DFT results

According to LDA (VWN), Ta2WTi [Fm-3m, #225] (remark: doubtful) has a ⟨vF⟩ of 4.597 10⁵ m/s.